* ScGa3Al2N6 (P3m1): LDA (remark: doubtful: it includes the strain energy of another functional's geometry) formation energy -1.29 eV/atom
* GeSi7C4 (P3m1, no. 156): rev-vdW-DF2 volume 13.0 Å³/atom